pristine Cu(111), HfCl4 adsorbed on a full inhibitor layer of HCOOH (bound by HCOOH → CHO2* + ½ H2; 6.7 per nm²), less one molecule per cell,, 1.48 nm² supercell | r2SCAN+rVV10 | closest Cl···Cu contact, Cl of the molecule to Cu of the surface: 2.37 Å | smallest separation between an Hf atom of the molecule and an O atom of an inhibitor: 2.12 Å | vertical position of the precursor's Hf atom relative to the topmost non-hydrogen atom of the unperturbed layer, positive above: 1.3 Å | Bader charge of the adsorbate: 0.01 e